Simulation summary

rSCAN predicts that the (10-10) surface of hexagonal CdSe (7.5 Å film) has a calculated lowest direct bandgap of 1.718 eV. Experiment gives bulk CdSe (wurtzite, P63mc) a band gap of 1.73 eV. GGA-PBE gives the (1 1 0) surface of antifluorite Li2Se (8.5 Å film) an E_vac − E_CBM of 2.10 eV. MACE-MPA-0+D3(BJ) (machine-learned potential) predicts that ordered In0.5Al1.5O3 in R3 has a G_Hill of 114.8 GPa, a modulus of elasticity (Hill average) of 291.8 GPa, a C11 of 401.4 GPa, a C12 of 160.9 GPa, a C13 of 113.1 GPa and a C33 of 344.7 GPa. LAK predicts that the (11-20) surface of h-MgO in P63/mmc (5.2 Å film) has an E_vac − E_VBM of 5.70 eV. In the lab, MgO (Fm-3m) shows an ionisation energy of 6.7 eV (MIES).